rev-vdW-DF2 gives SiH3CH3* → CH3* + SiH3* on I-precovered, Si-terminated TaSi2(10-12) (6.5 I/nm²) (lateral cell area: 1.53 nm²) (remark: this method missed its lab check on clean surfaces' barriers; the surface itself rearranges; the layer rearranges into a higher form than its reference, and a lower one may exist; an adsorbed state may be short-lived; the barrier may be far too high, as the path may not begin at the reactant's lowest pose; the search may have missed a lower arrangement of the layer; only an estimate, as no saddle converged) a reverse activation barrier from the separately adsorbed products of 0.49 eV.